Sr2As3P3 in Cm, no. 8
functional: WC
remark: doubtful: it includes the strain energy of another functional's geometry
mixing energy relative to SrP3 and SrAs3 in the C2/m structure: 32.65 meV per atom